DFT results

When a surface Al atom (bonded to 3 O, and to C of the adsorbate; 0.5 Å above the adsorbate-free surface's top heavy atom) beside intact adsorbed C2H2 on bare α-Al2O3(0001) (coverage 0.73 per nm²) is calculated with r2SCAN ΔSCF on r2SCAN+rVV10 geometries (remark: its calibration, in a metal, may not carry over), the core-level Al 2p3/2 binding energy (from the vacuum level of the adsorbate-free surface, calibrated to one measured line) is 78.14 eV.